| Compound | Symmetry | Theory | Result |
|---|---|---|---|
| SrCaSi3 | Cmcm | r2SCAN | imaginary part of the interband dielectric function at 0.5 eV 40; imaginary part of the interband dielectric function at 0.75 eV 32; imaginary part of the interband dielectric function at 1 eV 26; imaginary part of the interband dielectric function at 1.25 eV 20; imaginary part of the interband dielectric function at 1.5 eV 12; imaginary part of the interband dielectric function at 2 eV 4.5 |
| Ge3Si | P-4m2 | r²SCAN + spin-orbit coupling | band gap Eg including spin-orbit coupling (r2SCAN) 0.48 eV |